compound	theory	remark	activation energy for migration of the Pd interstitial or interstitialcy along [4-510] [eV]
Pd diffusion along the Σ7 (21-30)[0001] symmetric tilt grain boundary in hcp Ru	RPBE	the same calculation in r2SCAN missed its lab check; may depend on the cell's width	3.42